the surface reaction HCOOH_ads → CHOH_ads + O_ads on Ru(0001) with 5.9 × 10¹⁴ cm⁻² of preadsorbed Cl (1.02 nm² surface supercell) was studied in harmonic transition-state theory on RPBE//rev-vdW-DF2 (remark: any barrier to entering the layer is left out), where its log10(reaction probability per collision from the gas) at 300 °C, site blocking by the layer ignored equals -16.8.